Calculated properties

Compound	Symmetry	Case	Theory	Result
Ba2CaWO6	I4/m	K substituting for Ba, 1 in 6	r²SCAN	total spin moment per cell 1 μB; max. atomic spin moment m$_{s}$ 0.092 μB
trigonal Hg$_{3}$Ca$_{3}$As$_{2}$P	P3	Ge substituting for As (GeAs) (next to 6 Ca and 3 Hg), 1 in 6	GGA-PBE	unit cell dimension a 7.682 Å; c-axis length 4.292 Å; average bond length at the dopant site (9 nearest neighbors) 3.083 Å; change in average atomic volume -0.003 %
monoclinic Bi$_{2}$Pb$_{2}$Te$_{5}$ (010)	Cm	9.5 Å film	GGA-PBEsol	surface formation energy 0.26 J/m²
Ba4In2S5Te2	P4/mbm	-	GGA-PBE	calculated lowest direct bandgap 2.026 eV
monoclinic Al$_{2}$In$_{2}$SeS$_{5}$	C2	-	PET-MAD-S 1.6 (machine-learned potential)	mean atomic volume 20.3 A^3/atom
tetragonal Al$_{3}$ZnNi$_{3}$Fe (110)	P4mm	8.3 Å film	GGA-PBE	surface formation energy 1.68 J/m²
rutile-type CrO$_{2}$	-	-	GGA-PBE	calculated bandgap energy 0.00 eV
BAs	I-4m2	neutral B vacancy, under -0.8% of biaxial strain in the (001) plane, 32-atom cell	GGA-PBE	average nearest-neighbor outward relaxation at the defect site -0.026 Å; maximum change in position of a host atom 0.042 Å